Calculations on Mg3 N3 Ti1 (space group P6_3/mmc, no. 194) with r2SCAN meta-GGA yield a formation enthalpy of -0.97 eV atom⁻¹.

With r²SCAN+rVV10, we obtain for Ir3Pt2P2 (space group Pmmm) a formation enthalpy of -0.40 eV atom⁻¹.